{"compound": "TiVRh₆", "space_group": "No. 123", "method": "r2SCAN meta-GGA", "interband ε2 (0.5 eV)": 37, "interband ε2 (0.75 eV)": 43, "interband ε2 (1 eV)": 62, "interband ε2 (1.25 eV)": 59, "interband ε2 (1.5 eV)": 67, "interband ε2 (2 eV)": 53}